DFT results

formula  case  theory  remark  log10 k_des (s⁻¹) at 200 °C  log10 k_des (s⁻¹) at 300 °C  log10 k_des (s⁻¹) at 400 °C
MoBr3 adsorbed on Mo/Si-terminated tetragonal MoSi2(110)  -  detailed balance with unit sticking on RPBE//rev-vdW-DF2  the same calculation in rev-vdW-DF2 missed its lab check on binding energies  -16.4  -10.4  -6.2
cyclic CH(CH3)CH2CH2CH2CH2 adsorbed on the Ir(211) surface  -  detailed balance with unit sticking on optB88-vdW//rev-vdW-DF2  the same calculation in rev-vdW-DF2 missed its lab check on binding energies  6.4  8.2  9.4
Mo(PhMe)2 adsorbed on Mo(110)  -  detailed balance with unit sticking on rev-vdW-DF2  this method missed its lab check on binding energies  -5.0  -1.2  1.5
Ru(CH2CHCHCH2)(PhEt) adsorbed on Ru(10-11)  PhEt: ethylbenzene  detailed balance with unit sticking on optB88-vdW//rev-vdW-DF2  the same calculation in rev-vdW-DF2 missed its lab check on binding energies  -34.0  -24.9  -18.5
HN(CH3)2(ads) on Si-terminated TiSi2(111), C54 phase  -  detailed balance with unit sticking on rev-vdW-DF2  this method missed its lab check on binding energies  7.3  8.9  9.9
C6H6 on Rh(111)  -  detailed balance with unit sticking on optB88-vdW//rev-vdW-DF2  the same calculation in rev-vdW-DF2 missed its lab check on binding energies; some starts fell apart, so it may be short-lived  -5.9  -1.8  1.0
adsorbed Al(CH3CH(CH2)CH3)Br2 on the Al-terminated (110) facet of Al3Ta  -  detailed balance with unit sticking on rev-vdW-DF2  this method missed its lab check on binding energies  -4.8  -0.8  1.9
Ni/Si-terminated NiSi(111) with adsorbed SiF2  -  detailed balance with unit sticking on RPBE//rev-vdW-DF2  the same calculation in rev-vdW-DF2 missed its lab check on binding energies; some starts fell apart, so it may be short-lived  -0.5  2.5  4.6